According to r2SCAN+rVV10, a single Ag adatom on bare rutile TiO2(110) (remark: may depend on the cell and k-mesh; depends on the slab's thickness) has a closest O separation at the energetically most favourable adsorption site of 2.27 Å, an elevation above the unadsorbed surface's outermost atom at the energetically lowest site of 1.34 Å, a q_Bader at the most stable adsorption site of 0.73 e and an unsigned Hirshfeld spin moment of the adatom in its ground-state adsorption site of 0.00 μB.